DFT results

With DFT-r2SCAN, we obtain for AcPtAs in #198 a bulk modulus of 88 GPa.
With DFT-r2SCAN, we obtain for MnPtAl in P63/mmc a bulk modulus of 153 GPa.
With r²SCAN+rVV10, we obtain for ScAlCO in #186 a bulk modulus of 188 GPa.
With DFT-PBEsol, we obtain for KCa3N12 in #191 a bulk modulus of 60 GPa.
With DFT-r2SCAN, we obtain for Nb6IrSi in #53 a bulk modulus of 210 GPa.
With DFT-r2SCAN, we obtain for MgNbB4 in #51 a bulk modulus of 226 GPa.
Calculations on La4Ta4W5O27 in #165 with DFT-r2SCAN yield a bulk modulus of 195 GPa.
With r²SCAN+U, we obtain for NaCuO2 in Cmcm a bulk modulus of 78 GPa.
Calculations on Li2HgGeTe4 in I-42m with DFT-r2SCAN yield a bulk modulus of 28 GPa.
With DFT-r2SCAN, we obtain for La2Si2As2P3H in #4 a bulk modulus of 65 GPa.
Calculations on monazite-type CaSO4 in #14 with r²SCAN+rVV10 yield a bulk modulus of 68 GPa. When CaSO4 (anhydrite, Cmcm) is measured, the bulk modulus is 56 GPa.
With DFT-r2SCAN, we obtain for FeCoPt in Imma a bulk modulus of 214 GPa.
With r²SCAN+rVV10, we obtain for double perovskite Cs2KBiF6 a bulk modulus of 36 GPa.
With DFT-PBEsol, we obtain for MgNiH3 in #221 a bulk modulus of 118 GPa.
With r²SCAN+U, we obtain for Hf3V4O16 in #2 a bulk modulus of 142 GPa.
Calculations on Bi2O(SeO4)2 in #12 with DFT-r2SCAN yield a bulk modulus of 33 GPa.
With r²SCAN+U, we obtain for Cu2Be3O4 in #166 a bulk modulus of 151 GPa.
With DFT-r2SCAN, we obtain for Rb2SrBeI4Br2 in Cmc21 a bulk modulus of 11 GPa.
With DFT-r2SCAN, we obtain for Na3Y2ScS6 in #12 a bulk modulus of 51 GPa.
Calculations on LiCuAs in #216 with DFT-PBEsol yield a bulk modulus of 79 GPa.
With r²SCAN+U, we obtain for Cu2MoO4 in P2/c a bulk modulus of 70 GPa.
With DFT-r2SCAN, we obtain for Zn8Al16O31 in #160 a bulk modulus of 201 GPa.
Calculations on CuScTe2 in #164 (no spin) with r²SCAN+rVV10 yield a bulk modulus of 68 GPa.
Calculations on Zn2CrSe3 in #44 with DFT-r2SCAN yield a bulk modulus of 61 GPa.
With DFT-r2SCAN, we obtain for CoNi4Zn2Si8 in #166 a bulk modulus of 165 GPa.
Calculations on Rb2CdZn4As4 in #63 with DFT-r2SCAN yield a bulk modulus of 49 GPa.